At the DFT-LDA level, PbGeSSe (Pmc21, orthorhombic) shows a hole mass (harmonic mean over directions) of 0.476 m_e.